Simulation summary

Crystal, Space group, System, Functional, Result
CrOBr, -, sheet, HSE06, theoretical band gap 2.98 eV
Ba2LaCu2TlO7, Pmm2, under uniaxial strain of -0.5% in the [001] direction, PBEsol, average volume per atom 14.6 Å³ per atom
Mn2SbCl, P3m1, constrained to the Mn2AsCl lattice, AM05, mean density of states in a window of roughly ±0.2 eV centred on EF 1.191 states/eV per atom; ⟨vF⟩ 1.241 10⁵ m/s; spin polarisation in the vicinity of the Fermi level -56.11 %; maximum spin magnetic moment on a single atom 3.846 Bohr magnetons
nickel chromium phosphide NiCrP, P-62m, -, PBE, mean density of states in a window of roughly ±0.2 eV centred on EF 0.806 states/eV per atom; spin polarisation in the vicinity of the Fermi level 24.25 %; maximum spin magnetic moment on a single atom 1.136 Bohr magnetons